First-principles data

a free-standing (100) film of 8 cation layers cut from tetragonal (P42/nmc) HfO2, indexed on a 3.6 × 3.6 × 5.2 Å cell, at -3% biaxial strain, bare; one-shot HSE06 on r2SCAN+rVV10 orbitals and geometries (remark: not checked against measurements; the film left that phase as it relaxed, and what it became depends on the search); surface excess energy per unit area, averaged over both sides and referenced to the equally strained crystal: 0.994 J/m²; energy relative to the unstrained bulk monoclinic (P21/c) phase: 495.1 meV per cation
freestanding (101)-oriented Hf0.5Zr0.5O2 thin film 8 cation layers thick, cut from the ferroelectric orthorhombic Pca2_1 phase, polar axis c, Hf and Zr in alternate planes, at -1.5% biaxial strain, bare, faces named by its polarization as cut; PBEsol on r2SCAN+rVV10 geometries (remark: not checked against measurements; the film left that phase as it relaxed, and what it became depends on the search); surface excess energy per unit area, averaged over both sides and referenced to the equally strained crystal: 1.826 J/m²; energy relative to the unstrained bulk monoclinic (P21/c) phase: 579.2 meV per cation; ΔE_vac (P+ surface minus P− surface): 0.18 eV
freestanding (011)-oriented ZrO2 thin film 8 cation layers thick, cut from the ferroelectric orthorhombic Pca2_1 phase, c-axis polarization, NH-for-O substitution on both sides of the slab (3 per side, cell area 38 Å²); r2SCAN on r2SCAN+rVV10 geometries (remark: not checked against measurements; includes the effect of the field from its faces' net charge; it may have no barrier to the lower form; only metastable); excess energy normalised to surface area, averaged over both sides, taking the crystal and free NH3 and H2O at 0 K as zero: 2.973 J/m²; E_form referenced to monoclinic P21/c bulk and free molecular NH3 and H2O at 0 K: 927.7 meV per cation